Simulation summary

rhombohedral Ge<sub>5</sub>Te<sub>6</sub> (R-3m) / r2SCAN+rVV10 / heat of formation: -0.04 eV/atom
monoclinic YSbF<sub>8</sub> (P2<sub>1</sub>/m) / r2SCAN meta-GGA / heat of formation: -3.24 eV/atom